DFT (r2SCAN) run on zirconium trialuminide in No. 139, decohesion between adjacent (110) planes, Strukturbericht D0₂₃, cut through an atomic layer whose atoms are shared by the two blocks, Al outermost on each side (remark: not checked against measurements; r2SCAN probably overstates the clean faces' magnetism; this cut was chosen for its relaxed work, and a flat one may break fewer bonds) finished: rigid W_sep (both faces together, unrelaxed) = 3.82 J m-2, maximum traction under rigid separation = 24.4 GPa, opening displacement at peak traction = 0.66 Å, rigid decohesion energy per bond crossing the cleavage plane = 0.48 eV